{"formula": "CO2(ads) → CO(ads) + O(ads) on Si-terminated tetragonal WSi2(112)", "xc": "harmonic transition-state theory on r2SCAN+rVV10//rev-vdW-DF2", "remark": "the same calculation in rev-vdW-DF2 missed its lab check on barriers", "log10 k_fwd (s⁻¹) at 200 °C": 6.5, "log10 k_fwd (s⁻¹) at 300 °C": 7.8, "log10 k_fwd (s⁻¹) at 400 °C": 8.8, "log10 of the reactive sticking coefficient at 300 °C": -0.1}
{"formula": "NH2/NH3-terminated GaN(0001) (3:1, one ligand on every top Ga) after NH2-to-F exchange at 5.7 sites/nm²", "case": "reaction NH2(surface) + 1/2 F2(g) → F(surface) + 1/2 N2(g) + H2(g), cell area 1.05 nm²", "xc": "RPBE//r2SCAN+rVV10", "remark": "not checked against measurements; the polar slab has an unscreened field", "average reaction energy from zero to this coverage [eV]": -3.14}
{"formula": "bare TiN(100) versus amorphous Si3N4 with 4.3 NH2 and 4.3 NH per nm²", "case": "initial uptake of bis(ethylcyclopentadienyl)ruthenium after the inhibitor butyltrihydroxysilane (100 Pa; a layer with a one-molecule gap in each cell wherever it stays), precursor at 10 Pa", "xc": "transition-state theory on rev-vdW-DF2//r2SCAN+rVV10 (no better than guessing on published processes)", "remark": "this method missed its lab check on sticking probabilities; first steps on ideal surfaces, not a film's selectivity; one patch of a glass that a learned potential made; the limits are for a further step that takes 1 s or no time; the slab has a lower form; this approach missed its lab check on selectivity; uptake on Si3N4 may be too high; uptake on TiN(100) may be too low", "lower-bound log₁₀ uptake-rate ratio, TiN(100)/Si3N4, at 150 °C": -54.6, "upper limit of log10 of the uptake rate on TiN(100) over that on Si3N4 at 150 °C": -51.7}
{"formula": "monoclinic HfO2", "case": "W incorporated on the Hf sublattice (WHf), defect charge +2, excluding free-carrier scattering, n_def = 1×10²⁰ cm⁻³, cell with a < b < c", "xc": "HSE06 (partly with r2SCAN force constants) + T-matrix and Boltzmann transport", "remark": "the same calculation in r2SCAN missed its lab check on dopants that give free carriers; the defect's scattering is probably a little low; the change in the bonds probably reaches beyond the atoms calculated; the host's anharmonic force constants fit less well than usual", "lattice thermal conductivity κ_lat in the [100] direction at 300 K [W/m·K]": 12.3, "lattice thermal conductivity along the b axis at 300 K [W/m·K]": 13.1, "lattice thermal conductivity κL along c* at 300 K [W/m·K]": 10.5}
{"formula": "non-crystalline InGaZnO4", "case": "In atom (bonded to 5 O at 2.02 to 2.63 Å), undefected host, quenched structure no. 7", "xc": "r2SCAN with semicore states", "remark": "such values missed their lab check, which had only other elements; a learned potential made the glass; the sign means little, as η is near 1", "nuclear quadrupole interaction constant C_Q(¹¹⁵In) [MHz]": 49}
{"formula": "adsorbate-free W(110)", "case": "Br atom (bonded to Hf, and to 2 W of the surface; one of 2 alike) of intact adsorbed HfBr4, areal coverage of 0.88 per square nanometer", "xc": "RPBE ΔSCF on r2SCAN+rVV10 geometries", "remark": "not checked against measurements; at best metastable, as a reacted form is lower", "chemical shift of the bromine 3d5/2 binding energy relative to bromine bonded to hafnium in HfBr4 vapour, corrected by adding the work function of the adsorbate-free surface [eV]": -1.59}
{"formula": "α-cristobalite SiO2(101) with 4.9 Q3 silanols (single Si-OH) per nm²", "case": "reaction O-SiH(NMe2)2* + N2O → O-Si(NMe2)2(OH)* + N2 (oxidant's insertion; following O-H* + SiH(NMe2)3 → O-SiH(NMe2)2* + HNMe2; the grafted Si is bonded to one O of the surface), surface supercell of 1.63 nm²", "xc": "rev-vdW-DF2//r2SCAN+rVV10", "remark": "not checked against measurements", "binding energy before reaction (negative if bound) [eV]": -0.28, "reaction energy from separated reactants to separated products [eV]": -3.65, "energy of reaction from isolated reactants to isolated products, at the best site identified [eV]": -3.87, "reaction energy to the adsorbed product state, referenced to the separated reactants, before desorption [eV]": -3.79, "energy required to desorb the gaseous product [eV]": 0.14}
{"formula": "MoO2Cl2 adsorbed on the O-precovered (7.3 nm⁻²), Si-terminated (112) surface of tetragonal MoSi2", "case": "A = 1.24 nm²", "xc": "rev-vdW-DF2", "remark": "the surface itself rearranges; an adsorbed state may be short-lived; it may split as it lands; the layer has a lower arrangement that the search missed; may include a further rebuilding of the surface", "maximum Mo-O bond length within the adsorbate [Å]": 2.12}
{"formula": "rock-salt MgO", "case": "Zr incorporated on the Mg sublattice (ZrMg), charge +2, atom: Mg with 6 O at 2.04 to 2.17 Å, 3.1 Å from the defect", "xc": "PBEsol ΔSCF on r2SCAN geometries", "remark": "such values missed their lab check, which had only other elements; the frozen core may make Mg's shifts 10 to 20% too large", "Mg 2p core-electron binding energy shift (ΔCEBE) relative to the pristine lattice [eV]": 0.88}
{"formula": "electron-impact fragmentation of SeO2Br gas into the cation SeOBr⁺ and the atomic anion O⁻", "xc": "B2GP-PLYP-D3(BJ)//ωB97X-D3(BJ)", "remark": "not checked against measurements", "thermochemical reaction threshold ΔE(0 K) [eV]": 10.29}
{"formula": "the reaction cyclo[CCH(O)CHCH2CHCH]* → cyclo[CCH(O)CHCHCHCH]* + H* on Ir(211)", "xc": "harmonic transition-state theory on r2SCAN+rVV10//rev-vdW-DF2", "remark": "the same calculation in rev-vdW-DF2 missed its lab check on barriers", "log10 k_fwd (s⁻¹) at 200 °C": 8.4, "log10 k_fwd (s⁻¹) at 300 °C": 9.3, "log10 k_fwd (s⁻¹) at 400 °C": 9.9, "log10 of the site-normalized backward rate constant in s⁻¹ at unit coverages, 300 °C": 4.2}
{"formula": "electron-impact fragmentation of CH2SH gas into the cation HSCH⁺ and the atomic anion H⁻", "case": "parent molecule: sulfanylmethyl radical", "xc": "CCSD(T)//ωB97X-D3(BJ)", "remark": "not checked against measurements", "thermochemical reaction threshold ΔE(0 K) [eV]": 11.65}
{"formula": "CH2CHCHCO/Rh(111)", "xc": "RPBE//rev-vdW-DF2", "remark": "the same calculation in rev-vdW-DF2 missed its lab check", "adsorption energy, with more negative values meaning stronger binding [eV]": -1.44, "formation energy E_f with respect to gaseous CH4, H2O and H2 [eV]": 5.28}
{"formula": "(0001) face of beta-Si3N4 with a mixed termination of 6.0 Cl and 6.0 NH per square nanometre", "case": "Mo(CO)6 adsorbed, supercell area of 1.50 nm²", "xc": "r2SCAN+rVV10", "minimum interatomic distance between O of the adsorbed molecule and Cl of the substrate surface [Å]": 3.37, "total Bader charge of the adsorbed molecule [e]": -0.02}
{"formula": "polar orthorhombic (Pca21) HfO2 with Ba on 3.12% of the cation sites and compensating vacancies on 1.56% of the O sites", "case": "on a (111) polar-phase template at +3% epitaxial strain, in its own energetically favored orientation, one Hf31BaO63 quasirandom configuration", "xc": "DFT (r2SCAN)", "remark": "not checked against measurements", "shortest lattice parameter of the pseudocubic cell [Å]": 5.098, "median of the three pseudocubic lattice parameters [Å]": 5.133, "longest pseudocubic lattice constant [Å]": 5.358}
{"formula": "bare NiAl (110) substrate", "case": "O atom (in OS; bonded to S, and to Al of the surface) of reacted SOCl2 (split into OS (on Al and Ni) and 2 × Cl (on Al and Ni)), areal coverage of 1.08 per square nanometer", "xc": "PBEsol ΔSCF on r2SCAN+rVV10 geometries", "remark": "its lab check passed, but had no case like this; other products may be lower", "Fermi-referenced O 1s XPS binding energy calibrated to a single measured peak [eV]": 530.13}
{"formula": "amorphous mixed oxide of indium, gallium and zinc in the atomic proportions 1:3:2", "case": "Zn atom (bonded to 5 O; to 4 O without the defect; 3.66 Å from the defect) at interstitial H (charge -1; as H on metal; nearest metals Zn at 1.6 Å, In at 2.1 Å, Ga at 2.4 Å, Ga at 3.1 Å and Ga at 3.2 Å)", "xc": "HSE06 on r2SCAN geometries", "remark": "such values missed their lab check; a learned potential made the glass; usually not the lowest form at this charge; includes a lasting rearrangement of the glass", "⁶⁷Zn NMR quadrupolar coupling parameter C_Q [MHz]": 20.0}
{"formula": "amorphous ZrN", "case": "melt-quenched", "xc": "DFT-PBEsol", "remark": "a learned potential made the glass", "N-to-closest-N separation (typ.) [Å]": 2.79, "typical nearest-neighbour distance from N to Zr [Å]": 2.12, "Zr-to-closest-Zr separation (typ.) [Å]": 3.00}
{"formula": "wurtzite CdSe", "case": "Si incorporated on the Se sublattice (SiSe)", "xc": "r2SCAN+rVV10 with HSE06 band edges", "remark": "spin-orbit coupling matters here, and is left out; a charge may not be stable", "trap level Et − Ev (3+/2+) [eV]": 0.28, "trap depth Ec − Et (3+/2+) [eV]": 1.31}
{"formula": "OH/H-terminated Si(100)-(2×1), one of each per dimer, with all OH groups on the same side of the dimer row", "case": "reaction O-H* + O-Si(SiCl3)Cl2* → (O)2Si(SiCl3)Cl* + HCl (later ligand exchange; following O-H* + Si2Cl6 → O-Si(SiCl3)Cl2* + HCl; the grafted Si is bonded to one O of the surface; SiCl3 = trichlorosilyl), surface supercell of 1.18 nm²", "xc": "transition-state theory on RPBE//r2SCAN+rVV10", "remark": "r2SCAN+rVV10 missed its lab check on barriers; may be largely strain", "log10[k(100 °C)/s⁻¹]": -9.2, "log10[k(200 °C)/s⁻¹]": -4.9, "log10[k(300 °C)/s⁻¹]": -2.1, "log10[k(400 °C)/s⁻¹]": -0.1}
{"formula": "the aqueous cleavage of the Si-O bond of Si(OH)3-OB(OH)3⁻ (a cluster model of borosilicate glass) by water", "case": "3 further explicit waters, in pure water, an alternative to the lowest path found, associative path", "xc": "PBE0-D3(BJ)/SMD//B3LYP-D4", "remark": "this method missed its lab check", "ΔG‡(25 °C, largest rise from reactants or any earlier minimum) [kJ/mol]": 111.9}
{"formula": "W(110)/a-Al2O3/W(110) MIM structure with 6.2 added oxygen atoms per nm²", "case": "Al atom (bonded to 5 O at 1.80 to 1.93 Å; 3.0 Å into the amorphous Al2O3 from the electrode's outer plane) in a stack", "xc": "PBEsol ΔSCF on r2SCAN geometries", "remark": "atoms' shifts narrowly missed their lab check; one small model of the interface; the stack has a lower, rebuilt form; the shift's zero is unsure by a few tenths of an eV; the frozen core made Al's shifts 12% off in test molecules", "Al 2p core-level shift with respect to the mean binding energy in a-Al2O3 3–5.5 Å from the metal [eV]": -0.52, "initial-state contribution to the Al 2p core-level shift relative to the mean line in the amorphous Al2O3 at 3 to 5.5 Å from the metal [eV]": -0.38, "Al 2p binding-energy shift due to final-state effects (reference: average line in amorphous Al2O3, 3 to 5.5 Å from the metal) [eV]": -0.14}
{"formula": "an isolated pair of neutral Li and Ag atoms", "case": "lowest electronic state found, head-on collision, by centre-of-mass energy", "xc": "scalar-relativistic Hartree-Fock", "remark": "not checked against measurements", "minimum approach distance at an energy of 1 eV [Å]": 1.789, "minimum approach distance at an energy of 3 eV [Å]": 1.557, "minimum approach distance at an energy of 10 eV [Å]": 1.253, "minimum approach distance at an energy of 30 eV [Å]": 0.993, "minimum approach distance at an energy of 100 eV [Å]": 0.725, "minimum approach distance at an energy of 300 eV [Å]": 0.506}
{"formula": "SiO2-covered Si(001) (model #2)", "case": "O atom (bonded to 2 Si at 1.62 to 1.63 Å with an angle of 149°; 5.1 Å into the amorphous SiO2 from the interface) in a stack", "xc": "hybrid DFT (HSE06)", "remark": "one small model of the interface", "ground-state intrinsic atomic orbital charge q_IAO of O [e]": -0.93}